Calculated properties

Within HSE, Li on Ga's site next to Ti on Ga's site in beta-Ga2O3 [C2/m] (charge +1, spin 1, on the Ga site with 4 O at a mean 1.84 Å and the Ga site with 6 O at a mean 2.00 Å, about C1 symmetry, nucleus: O with 3 Ga at 1.85 to 2.01 Å, 3.93 Å from the atom with the most spin) is found to have a net p spin on the atom (in its PAW sphere) of 0.146 electrons.

Within HSE, an Al–vacancy defect pair (Al<sub>Si</sub>–V<sub>O</sub>) in zirconium silicate [I4<sub>1</sub>/amd, No. 141] (charge +2, spin 1/2, about C1 symmetry, nucleus: O with 2 Zr at 2.18 to 2.24 Å and 1 O at 2.45 Å, with the most spin) is found to have a net p spin on the atom (in its PAW sphere) of 0.725 electrons.

A Mg–vacancy defect pair (Mg<sub>Ti</sub>–V<sub>O</sub>) in antiferrodistortive strontium titanate (charge +1, spin 1/2, on the O site with 4 Sr and 2 Ti at a mean 2.49 Å, about C1 symmetry, nucleus: O with 2 Ti at 1.95 to 2.23 Å and 3 Sr at 2.63 to 2.89 Å, with the most spin, mean of 2 alike) was studied in HSE (remark: this charge is never the stable one; some of the distortion may be the host's own), where its net p spin on the atom (in its PAW sphere) equals 0.406 electrons.

Within HSE, a Sc–vacancy defect pair (Sc<sub>Mg</sub>–V<sub>Mg</sub>) in B1 magnesium oxide (charge +1, spin 1, about C2v symmetry, nucleus: O with 6 Mg at 2.08 to 2.14 Å, 2.94 Å from the atom with the most spin, mean of 4 alike) (remark: HSE06, which gave the structure, may spread the hole too far) is found to have a net p spin on the atom (in its PAW sphere) of 0.025 electrons.

Within HSE, a Si–Zn defect pair (Si<sub>In</sub>–Zn<sub>In</sub>) in bixbyite indium oxide (charge +1, spin 1/2, on the In site with 6 O at a mean 2.19 Å and the In site with 6 O at a mean 2.19 Å, about C1 symmetry, nucleus: O with 3 In at 2.12 to 2.20 Å and 1 O at 2.23 Å, with the most spin) (remark: a lower, rearranged state exists) is found to have a net p spin on the atom (in its PAW sphere) of 0.484 electrons.

Substitutional Y on the Hf site (Y<sub>Hf</sub>) in ordered Hf<sub>0.5</sub>Zr<sub>0.5</sub>O<sub>2</sub> [Pc, No. 7] (polar orthorhombic phase, Hf and Zr in alternate (001) planes, charge 0, spin 1/2, about C1 symmetry, nucleus: O with 2 Hf at 2.06 to 2.12 Å and 1 Zr at 2.18 Å, 2.7 Å from the atom with the most spin) was studied in HSE (remark: a lower, rearranged state exists; the defect's images may have set the spin's place), where its net p spin on the atom (in its PAW sphere) equals 0.037 electrons.

Within HSE, Pb on Zr's site in monoclinic ZrO2 [P21/c] (charge +1, spin 1/2, about C1 symmetry, nucleus: O with 1 Pb at 2.09 Å and 2 Zr at 2.09 to 2.14 Å, 2.73 Å from the atom with the most spin) is found to have a net p spin on the atom (in its PAW sphere) of 0.023 electrons.

A C–Mg defect pair (C<sub>O</sub>–Mg<sub>Al</sub>) in alpha-alumina (charge 0, spin 1/2, about C1 symmetry, nucleus: O with 3 Al at 1.82 to 2.06 Å and 1 Mg at 2.05 Å, 2.54 Å from the atom with the most spin) was studied in HSE, where its net p spin on the atom (in its PAW sphere) equals 0.044 electrons.

An In–Ta defect pair (In<sub>Hf</sub>–Ta<sub>Hf</sub>) in monoclinic hafnium oxide (charge +1, spin 1/2, about C1 symmetry, nucleus: O with 3 Hf at 2.03 to 2.16 Å, 2.74 Å from the atom with the most spin) was studied in HSE, where its net p spin on the atom (in its PAW sphere) equals 0.054 electrons.

Si on Ge's site next to a vacancy of O in rutile GeO2 [P42/mnm] (charge +1, spin 1/2, about C2v symmetry, nucleus: O with 1 Si at 1.76 Å and 2 Ge at 1.91 to 1.98 Å, 3.37 Å from the atom with the most spin, mean of 4 alike) was studied in HSE (remark: this charge is never the stable one), where its net p spin on the atom (in its PAW sphere) equals 0.006 electrons.

A C–Mg defect pair (C<sub>N</sub>–Mg<sub>B</sub>) in h-boron nitride [P6<sub>3</sub>/mmc, No. 194] (at the measured lattice, charge +1, spin 1/2, about Cs symmetry, nucleus: N with 3 B at 1.44 to 1.45 Å, 2.45 Å from the atom with the most spin, mean of 2 alike, the lower in isotropic coupling's size of 2 such) was studied in HSE, where its net p spin on the atom (in its PAW sphere) equals 0.022 electrons.

Within HSE, an Ag–H defect pair (Ag<sub>Zn</sub>–H<sub>i</sub>) in wurtzite zinc oxide (charge +1, spin 1/2, about Cs symmetry, nucleus: O with 3 Zn at 1.94 to 2.01 Å and 1 Ag at 2.02 Å, 2.02 Å from the atom with the most spin, mean of 2 alike) (remark: sensitive to the k-mesh) is found to have a net p spin on the atom (in its PAW sphere) of 0.126 electrons.

A Hf–O defect pair (Hf<sub>Al</sub>–O<sub>N</sub>) in 2H-aluminum nitride (charge +1, spin 1/2, about C1 symmetry, nucleus: N with 3 Al at 1.87 to 1.90 Å and 1 Hf at 2.10 Å, 2.1 Å from the atom with the most spin) was studied in HSE, where its net p spin on the atom (in its PAW sphere) equals 0.019 electrons.

Substitutional Ag on the Ti site (Ag<sub>Ti</sub>) in rutile titanium dioxide [P4<sub>2</sub>/mnm, No. 136] (charge -2, spin 1/2, about C2h symmetry, nucleus: O with 2 Ti at 1.87 to 1.92 Å and 1 Ag at 2.10 Å, 2.1 Å from the atom with the most spin, mean of 2 alike) was studied in HSE, where its net p spin on the atom (in its PAW sphere) equals 0.113 electrons.

Within HSE, an Al–F defect pair (Al<sub>Ga</sub>–F<sub>i</sub>) in hexagonal gallium nitride (charge 0, spin 1/2, about Cs symmetry, nucleus: N with 4 Ga at 1.93 to 1.97 Å, 2.69 Å from the atom with the most spin) (remark: this charge is never the stable one) is found to have a net p spin on the atom (in its PAW sphere) of 0.057 electrons.